DFT results

polar o-HfO<sub>2</sub> with 12.5% of the cations replaced by Sn, stress-free, one quasi-random Hf28Sn4O64 cell, uniform polarization reversal through the tetragonal structure | HSE06 on r²SCAN+rVV10 geometries (remark: not checked against measurements; the tetragonal structure is no minimum here, so the path may pass by others) | switching barrier 69.1 meV per formula unit
polar Pca2₁ orthorhombic HfO<sub>2</sub>, (001) film at +1% biaxial strain, uniform polarization reversal with the polar and spacer layers swapping roles | HSE06 on r²SCAN+rVV10 geometries (remark: not checked against measurements; the band's highest image may be no saddle) | switching barrier 85.3 meV per formula unit
polar orthorhombic (Pca21) ZrO2 with Sn on 12.5% of the cation sites, stress-free, one quasi-random Zr28Sn4O64 cell, uniform polarization reversal with oxygen crossing the cation planes, through Pbcm | PBEsol (remark: not checked against measurements) | switching barrier 134.3 meV per formula unit | energy of the reversed state relative to the start, with the dopants left in place 0.3 meV per formula unit | spontaneous polarization (half the charge switched along c) 70.8 μC/cm²
Y,F-codoped polar orthorhombic HfO<sub>2</sub> (Pca2₁) with Y on 3.12% of cation sites and F on 1.56% of anion sites, stress-free, one quasi-random Hf31YO63F cell, uniform polarization reversal through the tetragonal structure | PBEsol (remark: not checked against measurements) | switching barrier 77.1 meV per formula unit | energy of the reversed state relative to the start, with the dopants left in place 2.9 meV per formula unit | spontaneous polarization (half the charge switched along c) 52.5 μC/cm²
wurtzite Al<sub>0.75</sub>Sc<sub>0.25</sub>N doped with Zr (6.25% of cation sites), charge-compensated by cation vacancies (2.08% of cation sites), stress-free, one quasi-random Al32Sc12Zr3N48 cell, lowest unconstrained path found for polarization reversal in 48 formula units | LDA (remark: not checked against measurements) | switching barrier 46.4 meV per formula unit
polar orthorhombic (Pca21) Hf0.5Zr0.5O2, (001) film at -3% biaxial strain, one quasi-random Hf16Zr16O64 cell, lowest unconstrained path found for polarization reversal in 32 formula units | r²SCAN+rVV10 (remark: not checked against measurements; the path passes a structure below both polar states) | switching barrier 26.4 meV per formula unit
polar orthorhombic (Pca21) ZrO2 with Sc on 6.25% of the cation sites and compensating vacancies on 1.56% of the O sites, (001) film at 0% biaxial strain, one quasi-random Zr30Sc2O63 cell, uniform polarization reversal with oxygen crossing the cation planes, through Pbcm | LDA (remark: not checked against measurements) | switching barrier 135.8 meV per formula unit | energy of the reversed state relative to the start, with the dopants left in place 1.4 meV per formula unit | spontaneous polarization (half the charge switched along c) 66.4 μC/cm²
polar orthorhombic (Pca21) ZrO2 with B on 12.5% of the cation sites and compensating vacancies on 3.12% of the O sites, stress-free, one quasi-random Zr28B4O62 cell, uniform polarization reversal through the tetragonal structure | r²SCAN+rVV10 (remark: not checked against measurements; the polar phase is strongly distorted; the band's highest image may be no saddle; the tetragonal structure is distorted) | switching barrier 63.6 meV per formula unit
ferroelectric orthorhombic (Pca2_1) HfO<sub>2</sub> with 4.69% uncompensated oxygen vacancies (per O site), stress-free, Hf32O61 cell, lowest unconstrained path found for polarization reversal in 32 formula units | r²SCAN+rVV10 (remark: not checked against measurements; the saddle is unconfirmed; may be too low; a path that begins at a vacancy wasn't tried) | switching barrier 56.0 meV per formula unit
polar orthorhombic (Pca21) Hf0.5Zr0.5O2 with Ti on 6.25% of the cation sites, (001) film at 0% biaxial strain, one quasi-random Hf15Zr15Ti2O64 cell, uniform polarization reversal through the tetragonal structure | PBEsol (remark: not checked against measurements) | switching barrier 58.5 meV per formula unit | energy of the reversed state relative to the start, with the dopants left in place 2.1 meV per formula unit | spontaneous polarization (half the charge switched along c) 54.3 μC/cm²
wurtzite Al<sub>0.75</sub>Sc<sub>0.25</sub>N doped with 12.5% Y on the cation sites, stress-free, one quasi-random Al30Sc12Y6N48 cell, lowest unconstrained path found for polarization reversal in 48 formula units | HSE06 on r²SCAN+rVV10 geometries (remark: not checked against measurements) | switching barrier 48.1 meV per formula unit
polar Pca2₁ phase of ZrO<sub>2</sub> with 12.5 cat.% Y and 12.5 cat.% Nb, stress-free, one quasi-random Zr24Y4Nb4O64 cell, uniform polarization reversal through the tetragonal structure | LDA (remark: not checked against measurements) | switching barrier 24.9 meV per formula unit | energy of the reversed state relative to the start, with the dopants left in place -1.8 meV per formula unit | spontaneous polarization (half the charge switched along c) 55.8 μC/cm²
polar o-Hf<sub>0.5</sub>Zr<sub>0.5</sub>O<sub>2</sub> with 9.38% of the cations replaced by Ti, stress-free, one quasi-random Zr15Hf14Ti3O64 cell, uniform polarization reversal with the polar and spacer layers swapping roles | r2SCAN (remark: not checked against measurements; another path to the same state is lower) | switching barrier 37.2 meV per formula unit
polar orthorhombic (Pca21) HfO2 with La on 3.12% of the cation sites, Gd on 3.12% of the cation sites and compensating vacancies on 1.56% of the O sites, stress-free, one quasi-random Hf30LaGdO63 cell, lowest unconstrained path found for polarization reversal in 32 formula units | r2SCAN (remark: not checked against measurements) | switching barrier 50.4 meV per formula unit
Mg and Ta co-doped wurtzite AlN (16.7% and 8.33% of cation sites, respectively), (0001) film at +3% biaxial strain, one quasi-random Al36Mg8Ta4N48 cell, lowest unconstrained path found for polarization reversal in 48 formula units | r²SCAN+rVV10 (remark: not checked against measurements) | switching barrier 66.9 meV per formula unit
Gd-doped polar orthorhombic Hf<sub>0.5</sub>Zr<sub>0.5</sub>O<sub>2</sub> (Pca2₁) with Gd on 6.25% of cation sites and charge-compensating vacancies on 1.56% of O sites, (001) film at +1% biaxial strain, one quasi-random Hf15Zr15Gd2O63 cell, uniform polarization reversal with the polar and spacer layers swapping roles | r²SCAN+rVV10 (remark: not checked against measurements) | switching barrier 34.8 meV per formula unit | energy of the reversed state relative to the start, with the dopants left in place 15.5 meV per formula unit | spontaneous polarization (half the charge switched along c) 45.0 μC/cm²